DFT results

aqueous reaction of HF with SiF3–NHSiH3 (a molecular model of silicon nitride) to cleave the Si–N linkage, extra explicit waters: 2, etchant: 1 M, mechanism: associative by ωB97M-V/C-PCM//B3LYP-D4 (remark: this method missed its lab check) → ΔGRC relative to isolated reactants (T = 25 °C) 33.2 kJ mol⁻¹, Gibbs free energy difference ΔG at 25 °C of transition state 1 (Si-F formation accompanied by H transfer) with respect to the sum of the isolated reactants 38.5 kJ mol⁻¹, ΔG of the first intermediate (adduct) vs. separated reactants at 25 °C 31.8 kJ mol⁻¹, Gibbs free energy of the second intermediate (adduct) relative to the separated reactants at 25 °C -18.3 kJ mol⁻¹, Gibbs free energy of TS3 (Si-O bond formation) relative to the separated reactants at 25 °C -11.9 kJ mol⁻¹, relative free energy ΔG of the adduct INT3 at 25 °C with the separated reactants as reference -43.7 kJ mol⁻¹
amorphous In-Ga-Zn oxide (In:Ga:Zn = 1:4:1), Zn atom (bonded to 3 O and 1 H; to 4 O without the defect; 1.92 Å from the defect) at an O vacancy holding one H (charge -1; as H on metal; the missing O was bonded to 1 In, 2 Ga and 1 Zn; nearest metals Zn at 2.1 Å, In at 2.2 Å, Ga at 2.2 Å, Ga at 2.8 Å and Zn at 3.1 Å) by r2SCAN (remark: such values missed their lab check; a learned potential made the glass; it may ionize in a larger cell; metals trap two of the electrons, and in HSE06 such forms are almost never as stable as charge +1) → ⁶⁷Zn quadrupole coupling C_Q (eQV_zz/h) 18.8 MHz, electric-field-gradient (EFG) asymmetry η 0.48